Computed values

r2SCAN + T-matrix run on diamond (carbon), substitutional sulfur (S_C), q = +2 (remark: not checked against measurements) finished: resonance frequency for phonon scattering = 14 THz
PBEsol (partly with r2SCAN force constants) + T-matrix run on 4H-SiC [P63mc], Bi on Si's site, 4H polytype, hexagonal (h) Si site, charge +1 (remark: not checked against measurements; the defect's scattering is probably a little low; a weak resonance can come from the cell's size; from a small supercell, whose images affect the defect strongly) finished: resonance frequency for phonon scattering = 3.4 THz
PBEsol (partly with r2SCAN force constants) + T-matrix run on diamond cubic Si [Fd-3m], Mn on Si's site, neutral, 3 unpaired electrons (remark: not checked against measurements; leaves out scattering by the defect's spin or reorientation; rough, as its electronic state depends on the k-points; rough, as an atom is too loosely held to be harmonic) finished: resonance frequency for phonon scattering = 0.84 THz
r2SCAN + T-matrix run on wurtzite aluminium nitride, tin on the aluminum site (Sn_Al), q = -1 (remark: not checked against measurements; the defect's scattering is probably a little low; a weak resonance can come from the cell's size) finished: resonance frequency for phonon scattering = 2.4 THz
PBEsol (partly with r2SCAN force constants) + T-matrix run on corundum (aluminium oxide), fluorine on the oxygen site (F_O), net charge -1, off-centre F in the optimised geometry, akin to an interstitial with an adjacent vacancy (remark: not checked against measurements; the defect's scattering is probably a little low; a weak resonance can come from the cell's size) finished: resonance frequency for phonon scattering = 2.9 THz